{"compound": "Pb2ScSbO6 (lead scandium antimonate)", "space_group": "Fm-3m, no. 225", "method": "HSE06", "calculated lowest direct bandgap [eV]": 3.89, "density [g cm⁻³]": 8.49, "energy relative to competing phases [meV atom⁻¹]": 53}
{"compound": "Na2TiSi2O7·2H2O", "space_group": "C2, no. 5", "method": "at 0 K, r²SCAN", "largest clamped electro-optic coefficient [pm/V]": 19.23, "largest product of refractive index cubed and clamped Pockels coefficient [pm/V]": 102.6, "best-direction ratio of clamped n³r to the dielectric constant along the field [pm/V]": 9.17}
{"compound": "Li2CrMoO4", "space_group": "Imma, no. 74", "method": "r²SCAN+U", "net magnetic moment μ [μ_B/atom]": 0.0}
{"compound": "TaH (tantalum monohydride)", "space_group": "P3_121, no. 152", "method": "phonons alone in PBEsol, at 300 K", "300 K mean free path of conduction electrons [nm]": 11.2}
{"compound": "Hg2SnSe4", "space_group": "I-4", "method": "HSE06", "calculated E_gap [eV]": 1.0}
{"compound": "SrCu2Sb2", "space_group": "P4/nmm", "method": "r²SCAN, for the best-conducting or the mean polarisation", "energy of the lowest-lying plasmon mode for the most conducting or the mean polarization [eV]": 13.47}
{"compound": "Li3ScF6", "space_group": "R-3, no. 148", "system": "spin-restricted", "method": "r2SCAN", "volume [Å^3/atom]": 10}
{"compound": "Cu2ZnSnS4 (CZTS)", "space_group": "I-42m, no. 121", "system": "temperature: 600, doping: 20", "method": "r2SCAN", "two-signed thermoelectric power at T = 600 K [μV K⁻¹]": -173, "PF(best axis)/PF(polycrystal) for hole doping": 1.06}